Simulation summary

r²SCAN run on Ca8Nb8O24N [Pm], no spin finished: volume = 12 Å^3/atom
r²SCAN run on CoNiSb2 [P-3m1] finished: volume = 17 Å^3/atom